[DFT (r2SCAN)] Na5Sr3 (P4/mmm, no. 123): Sr 4d contribution to N(EF) in states per eV per Sr atom = 1.02
[DFT (r2SCAN)] Sr2CaPd4Sb3 (P-4m2, no. 115): Sr 4d contribution to N(EF) in states per eV per Sr atom = 0.41, Ca 3d contribution to N(EF) in states per eV per Ca atom = 0.22, Pd 4d contribution to N(EF) in states per eV per Pd atom = 0.31, Sb 5s contribution to N(EF) in states per eV per Sb atom = 0.041, Sb 5p contribution to N(EF) in states per eV per Sb atom = 0.55
[DFT (r2SCAN)] Sc6In5Al (Cmmm, no. 65): Sc 3d contribution to N(EF) in states per eV per Sc atom = 0.81, In 5s contribution to N(EF) in states per eV per In atom = 0.019, In 5p contribution to N(EF) in states per eV per In atom = 0.19, Al 3p contribution to N(EF) in states per eV per Al atom = 0.18
[DFT (r2SCAN)] LaNi8P2 (C2/m, no. 12): La 5d contribution to N(EF) in states per eV per La atom = 0.35, La 4f contribution to N(EF) in states per eV per La atom = 0.040, Ni 3d contribution to N(EF) in states per eV per Ni atom = 0.62, P 3p contribution to N(EF) in states per eV per P atom = 0.28
[DFT (r2SCAN)] Nb2Ru2In (Cmcm): Nb 4d contribution to N(EF) in states per eV per Nb atom = 0.31, Ru 4d contribution to N(EF) in states per eV per Ru atom = 0.23, In 5s contribution to N(EF) in states per eV per In atom = 0.011, In 5p contribution to N(EF) in states per eV per In atom = 0.082
[DFT (r2SCAN)] Fe3Ni3Ga2 (Pmmm, no. 47): Fe 3d contribution to N(EF) in states per eV per Fe atom = 0.50, Ni 3d contribution to N(EF) in states per eV per Ni atom = 0.44, Ga 4s contribution to N(EF) in states per eV per Ga atom = 0.036, Ga 4p contribution to N(EF) in states per eV per Ga atom = 0.21
[DFT (r2SCAN)] Ca2Sc2Ge2O (I4/mmm, no. 139): Ca 3d contribution to N(EF) in states per eV per Ca atom = 0.024, Sc 3d contribution to N(EF) in states per eV per Sc atom = 0.13, Ge 4s contribution to N(EF) in states per eV per Ge atom = 0.005, Ge 4p contribution to N(EF) in states per eV per Ge atom = 0.15, O 2p contribution to N(EF) in states per eV per O atom = 0.018
[DFT (r2SCAN)] Sr5Ag3 (I4/mcm, no. 140): Sr 4d contribution to N(EF) in states per eV per Sr atom = 0.62, Ag 4d contribution to N(EF) in states per eV per Ag atom = 0.026
[DFT (r2SCAN)] Sr3Ag9Zn2 (Immm, no. 71): Sr 4d contribution to N(EF) in states per eV per Sr atom = 0.50, Ag 4d contribution to N(EF) in states per eV per Ag atom = 0.030, Zn 3d contribution to N(EF) in states per eV per Zn atom = 0.005
[r2SCAN+U] Sr2Ca6Mn8O23 (Pmm2, no. 25): Sr 4d contribution to N(EF) in states per eV per Sr atom = 0.003, Ca 3d contribution to N(EF) in states per eV per Ca atom = 0.003, Mn 3d contribution to N(EF) in states per eV per Mn atom = 0.20, O 2p contribution to N(EF) in states per eV per O atom = 0.036
[DFT (r2SCAN)] Hf6AuSb2 (P-62m, no. 189): Hf 5d contribution to N(EF) in states per eV per Hf atom = 0.72, Au 5d contribution to N(EF) in states per eV per Au atom = 0.12, Sb 5s contribution to N(EF) in states per eV per Sb atom = 0.007, Sb 5p contribution to N(EF) in states per eV per Sb atom = 0.062
[DFT (r2SCAN)] CrNi2Ir (Pmm2, no. 25): Cr 3d contribution to N(EF) in states per eV per Cr atom = 0.68, Ni 3d contribution to N(EF) in states per eV per Ni atom = 1.00, Ir 5d contribution to N(EF) in states per eV per Ir atom = 0.66
[DFT (r2SCAN)] Mg4In3Sn (Pmma): In 5s contribution to N(EF) in states per eV per In atom = 0.12, In 5p contribution to N(EF) in states per eV per In atom = 0.45, Sn 5s contribution to N(EF) in states per eV per Sn atom = 0.084, Sn 5p contribution to N(EF) in states per eV per Sn atom = 0.41
[DFT (r2SCAN)] Hf4Rh7Sn6 (Im-3m): Hf 5d contribution to N(EF) in states per eV per Hf atom = 0.60, Rh 4d contribution to N(EF) in states per eV per Rh atom = 0.50, Sn 5s contribution to N(EF) in states per eV per Sn atom = 0.055, Sn 5p contribution to N(EF) in states per eV per Sn atom = 0.10
[DFT (r2SCAN)] Co5Ni4Pt (P1, no. 1): Co 3d contribution to N(EF) in states per eV per Co atom = 0.88, Ni 3d contribution to N(EF) in states per eV per Ni atom = 0.78, Pt 5d contribution to N(EF) in states per eV per Pt atom = 0.46
[DFT (r2SCAN)] La3RhAg (P-1, no. 2): La 5d contribution to N(EF) in states per eV per La atom = 1.11, La 4f contribution to N(EF) in states per eV per La atom = 0.11, Rh 4d contribution to N(EF) in states per eV per Rh atom = 0.20, Ag 4d contribution to N(EF) in states per eV per Ag atom = 0.062